DFT results

Formula	Symmetry	Method	Remark	ΔH_f [eV/atom]
strontium copper telluride (SrCuTe2)	Cmcm, No. 63	vdW-DF-cx	doubtful: it includes the strain energy of another functional's geometry	-0.7
EuMg2Ag4	I4/mmm	HSE06	doubtful: it includes the strain energy of another functional's geometry	-0.2
indium bismuth selenide (InBi4Se7)	P-3m1, No. 164	r2SCAN+rVV10	-	-0.4
indium lanthanum sulfide (InLaS2)	R-3m, No. 166	r2SCAN+D3(BJ)	doubtful: it includes the strain energy of another functional's geometry	-0.9
Ge7S5Se2	C2/m, No. 12	PBEsol	-	-0.3
tin bismuth hafnium oxide (SnBi2HfO6)	R3, No. 146	PBEsol	-	-1.9
Ni3Co2 intermetallic	Cmmm, No. 65	BEEF-vdW	-	0.1
calcium chromium chloride (CaCrCl6)	R-3, No. 148	HSE06	-	-1.5
Y2Pt3PdAl2 intermetallic	P3m1, No. 156	PBEsol	-	-1.1
TaWCo3Cu	R3m	PBEsol	-	0.0
LaPd4Al2 intermetallic	I4/mmm, No. 139	r²SCAN	-	-0.9
titanium platinum selenide (Ti2PtSe6)	C2/m, No. 12	r2SCAN+D3(BJ)	-	-1.0
C4H10Te	P1	rVV10	-	-0.1
VWMoPd intermetallic	I4mm, No. 107	PBEsol	-	-0.1
NbSnS2Se2	C2/m	r2SCAN+D3(BJ)	-	-0.7
HfSn2S2Se4	P3m1, No. 156	HSE06+D3(BJ)	doubtful: it includes the strain energy of another functional's geometry	-0.9